Calculated properties

When Br at the Ge position in zinc-blende Ge0.5Si0.5 (ordered host, defect in charge state +1) is calculated with r2SCAN meta-GGA (remark: rough, as its electronic state depends on the k-points), the Br off-site displacement Δr is 0.12 Å.